When the initial uptake of MoCl5 with no inhibitor on bare Mo(110) versus amorphous Si3N4 with 4.3 NH2 and 4.3 NH per nm² (precursor at 10 Pa) is calculated with transition-state theory on rev-vdW-DF2//r²SCAN+rVV10 (no better than guessing on published processes) (remark: this method missed its lab check on sticking probabilities; first steps on ideal surfaces, not a film's selectivity; one patch of a glass that a learned potential made; the limits are for a further step that takes 1 s or no time; the slab has a lower form; this approach missed its lab check on selectivity; uptake on Mo(110) may be too high; uptake on Si3N4 may be too high), the lower limit of the common logarithm of the Mo(110)-to-Si3N4 uptake-rate ratio at 550 °C is 0.4 and the upper bound on log10 of the uptake-rate ratio, Mo(110) to Si3N4, at 550 °C is 1.4.